Simulation summary

PBEsol on HSE06 geometries predicts that Si replacing Hf next to Ta replacing Hf in ferroelectric orthorhombic hafnium(IV) oxide (charge -2, spin 1/2, about C1 symmetry, nucleus: Ta with 7 O at 1.99 to 2.34 Å, part of the defect and with the most spin) (remark: transition-metal guests' couplings missed their lab check; the electron may be partly the host's own; the orbital term is left out, and may be large; the isotropic part lacks core polarization) has an A_dip(¹⁸¹Ta) (A∥ = A_iso + 2A_dip) of -68.0 MHz.